## V3Ru5 [Pbam], (100) surface, 10.4 Å film
DFT-HSE06 results
N(E) within ~0.2 eV of EF: 0.391 states/eV per atom

## PdPt3S4 [P42/m], Se substituting for S, 1 in 16
MACE-MPA-0 (machine-learned potential) results
substitution energy: 0.21 eV

## (100)-oriented tetragonal AlIn4P5 surface [I-4m2], film 4.1 angstroms in thickness
DFT-PBEsol results
EA: 3.73 eV

## tetragonal YSi3 [I4/mmm], substitutional titanium on the yttrium site (site 2 of 2), doped with 12.5% titanium
r²SCAN+SOC results
N(E) within ~0.4 eV of EF: 0.384 states/eV per atom

## tetragonal PdRh8 [I4/mmm]
rVV10 results
N(E) within ~0.2 eV of EF: 1.487 states/eV per atom

## tetragonal Zn3Se2Te [I-4m2]
DFT-HSE06 results
enthalpy of formation: -0.77 eV/atom

## orthorhombic GaCu2Ni3 [Cmmm]
DFT-HSE06 results
N(E) within ~0.2 eV of EF: 0.360 states/eV per atom

## orthorhombic zinc diphosphide [Pna21], substitutional arsenic on the phosphorus site (site 1 of 2), 1/16 substitution
DFT (LDA) results
calculated largest eigenvalue gap in the neighborhood of the Fermi level: 1.273 eV
calculated energy gap between occupied and unoccupied states: 1.273 eV
measured: undoped ZnP2 (black modification (type 2)): band gap 1.6 eV (single crystal, 2 K, from C exciton series, E parallel to c)

## scheelite-type BaWO4 [I41/a], Na substituting for Ba, 1 in 8
DFT-r2SCAN results
lattice parameter a: 5.633 angstrom
c: 12.53 angstrom
avg. dopant–NN distance (8 neighbors): 2.707 angstrom
volumetric strain based on volume per atom: -1.578 %

## KCO2H [Cmcm]
DFT-r2SCAN results
mean atomic volume: 13.7 Å³/atom

## Zn2CuRh3, film with its surfaces parallel to the (010) planes, roughly 13 Å in thickness, a {110} face of the cubic parent, outermost copper substituted with gold
HSEsol results
work function Φ: 5.27 eV

## cubic GaPdNb6 [Pm-3], substitutional silicon on the gallium site, 1/4 substitution
DFT-PBEsol results
N(E) within ~0.4 eV of EF: 1.191 states/eV per atom

## (100)-oriented monoclinic BiScS3 surface [P21/m], film 18.3 angstroms in thickness
DFT-HSE06 results
mean nearest-neighbour (NN) spacing: 2.553 angstrom
distance between the top and bottom atomic planes of the slab: 18.12 angstrom
min. internuclear distance: 2.378 angstrom

## rhombohedral GdKTe2 [R-3m], neutral hydrogen interstitial defect, periodic cell with 28 atoms
DFT-r2SCAN results
remark: doubtful: the run may have ended in a false, metastable or unconverged electronic or spin state
cell spin magnetic moment: 50 μB

## CdZn4Se3Te2 [Imm2], (010) surface, 8.4 Å film
PET-OMat-S (machine-learned potential) results
surface formation energy: 0.24 J m⁻²

## monoclinic Al2Ga3As4Sb [Cm]
PET-OMAD-S (machine-learned potential) results
θD from the mean sound velocity: 312.1 K